Simulation summary

Within LDA, MnFePb₂ [P4/mmm] is found to have a density of states within about 0.2 eV of the Fermi level of 1.059 states/eV per atom, a mean Fermi velocity of 3.001 10⁵ m/s, a spin polarisation near the Fermi level of -60.75 % and a largest spin moment on one atom of 3.521 μB.